The adsorbed product of the step SiCl4 → SiCl3* + Cl* on pristine tungsten (110) substrate (coverage 0.88 per nm²) was studied in r²SCAN on r²SCAN+rVV10 geometries (remark: the product may have lower forms), where its work function with the adsorbate equals 4.87 eV.